Calculated properties

Hg₄GeSTe₄ (space group No. 107) by SevenNet-0 (machine-learned potential) -> frequency of the lowest Γ-point optical mode (negative values denote imaginary frequencies) -43.51 cm^-1
MnFe₃Al₄ (space group No. 123) by MACE-MPA-0 (machine-learned potential) -> frequency of the lowest Γ-point optical mode (negative values denote imaginary frequencies) 126.3 cm^-1